compound	symmetry	method	result
hexagonal Cs2NaC6N9	P63/m	r²SCAN	energy above hull 118 meV/atom; cohesive energy 5.20 eV/atom; density 2.58 g/cm³
EuPtGe3	I4mm	r²SCAN	states at Fermi level with spin-orbit coupling 0.42 per eV per atom
monoclinic ordered OsAs1.5P0.5	Pm	r²SCAN	electrons per atom (filled shells, P 3p) 3.3; band centre from the valence band top (filled shells, P 3p) -3.91 eV
triclinic C8H5BrO4	P-1	r2SCAN+rVV10	electrons per atom (filled shells, C 2p) 2.6; band centre from the valence band top (filled shells, C 2p) -4.93 eV; electrons per atom (filled shells, H 1s) 0.6; band centre from the valence band top (filled shells, H 1s) -6.30 eV; electrons per atom (filled shells, O 2p) 4.7; band centre from the valence band top (filled shells, O 2p) -4.05 eV
V2Fe2Au	P4/mbm	r²SCAN	nearest neighbours (V–Fe) 2.46 Å; nearest neighbours (Fe–Au) 2.72 Å
trigonal CmCuZnP2	P3m1	HSE06	calculated gap of one spin 1.17 eV
hexagonal Ba4RhCu2Zn	P-6m2	r2SCAN+rVV10	permittivity at 633 nm (ε1) -5.2; permittivity at 633 nm (ε2) 11
tetragonal CaCuAl3	I4mm	r²SCAN	interband ε2 (3 eV) 19; interband ε2 (5 eV) 4.6
rhombohedral Ac4Ir2S	R-3m	r2SCAN+rVV10	colour CIELAB (L*) 66; colour CIELAB (a*) 14; colour CIELAB (b*) -4; colour CIELAB (C*) 14
Hf2MnPd	P4/mmm	r²SCAN	reflectance (450 nm) 52 %; reflectance (550 nm) 50 %; reflectance (633 nm) 50 %; reflectance (650 nm) 50 %
triclinic molybdic anhydride	P-1	r²SCAN	electron density of states mass 2.3 m_e; effective density of conduction states at 300 K 8.5e+19 per cm³; distance to the next conduction band 0.00 eV; hole mass 2.8 m_e; hole density of states mass 5.5 m_e; effective density of valence states at 300 K 3.2e+20 per cm³
BaLaRh4	F-43m	r²SCAN	field gradient Vzz (Ba) 0.00 ×10²¹ V/m²; field gradient Vzz (La) 0.00 ×10²¹ V/m²; field gradient Vzz (Rh) -6.43 ×10²¹ V/m²; field gradient's asymmetry (Rh) 0.00